Simulation summary

(3-dimethylaminopropyl)dimethylindium adsorbed on hydroxylated wurtzite ZnO(10-10), with 3.0 terminal OH, 3.0 bridging OH and 3.0 H2O per nm², intact molecule, surface coverage 0.75 nm^-2 | rev-vdW-DF2//r²SCAN+rVV10 (remark: not checked against measurements) | E_ads (negative for stable adsorption) -0.64 eV
Ag in Fm-3m, cubic, Ta_Ag at the unstable stacking fault along the 1/6[11-2] slip path on (111) | r2SCAN | net atomic charge of Ta from Bader analysis, site nearest the fault plane 1.18 e | nearest-neighbour distance of Ta at the site closest to the fault plane 2.821 Å | Bader charge of Ta far from the fault 1.18 e | Ta nearest-neighbour distance far from the fault plane 2.887 Å | ΔV_rel at a site remote from the fault plane 0.1 Å3